Mn1 Sc2 Si2 Ti1 in P4̄m2, tetragonal, (001) surface, slab thickness = 21.1 Å / PBEsol / surface energy 1.20 J/m²